{"compound": "TiZrBi2Br2", "system": "isolated sheet", "method": "LDA (VWN)", "net magnetic moment [μB/atom]": 0.0}
{"compound": "cubic Li6Fe2Zn5", "space_group": "I-43m", "method": "PBE", "net magnetic moment [μB/atom]": 0.3}
{"compound": "hexagonal Laves phase TiFe2", "method": "PBE", "remark": "doubtful", "net magnetic moment [μB/atom]": 0.8}
{"compound": "monoclinic Mn2Ni2Au2Ge7", "space_group": "C2/m", "method": "PBE", "net magnetic moment [μB/atom]": 0.4}
{"compound": "rhombohedral CaNi4O8", "space_group": "R-3m", "method": "revPBE", "net magnetic moment [μB/atom]": 0.1}
{"compound": "Co2Ag3Cu11", "space_group": "P3m1", "system": "-1.6% uniaxial strain along [0001]", "method": "LDA", "net magnetic moment [μB/atom]": 0.2}
{"compound": "tetragonal CrFe4B2Si", "space_group": "I4/mcm", "system": "at 5 gigapascals", "method": "r2SCAN", "net magnetic moment [μB/atom]": 1.1}
{"compound": "orthorhombic TaVO4", "space_group": "Cmmm", "method": "PW91", "net magnetic moment [μB/atom]": 0.3}
{"compound": "tetragonal Mn6AlGaC2", "space_group": "P4/mmm", "method": "r2SCAN", "net magnetic moment [μB/atom]": 1.6}
{"compound": "cubic Mn3GaN", "space_group": "Pm-3m", "system": "ferromagnetic", "method": "LDA", "net magnetic moment [μB/atom]": 0.5}
{"compound": "rhombohedral MnS", "space_group": "R-3m", "system": "uniaxial strain ∥ [0001]: +0.8%", "method": "PBE", "net magnetic moment [μB/atom]": 0.0}
{"compound": "NiFe3N", "space_group": "Pm-3m", "method": "PBEsol", "net magnetic moment [μB/atom]": 1.5, "experiment": "saturation moment per atom 1.44 μB"}